Computed values

| formula | symmetry | case | theory | volume [Å³/atom] |
|---|---|---|---|---|
| monoclinic ordered Mg0.5Hg0.5S | C2/m, #12 | - | r2SCAN-L | 22 |
| BaLaS2F | P4/nmm | - | PET-MAD-S 1.6 (machine-learned potential) | 26 |
| zinc-blende Si0.5Ge0.5 | F-43m, #216 | uniaxial [110] strain of +1.5% | GFN1-xTB (tight binding) | 23 |
| ScPdAg | Fmm2 | - | PET-MAD-S 1.6 (machine-learned potential) | 18 |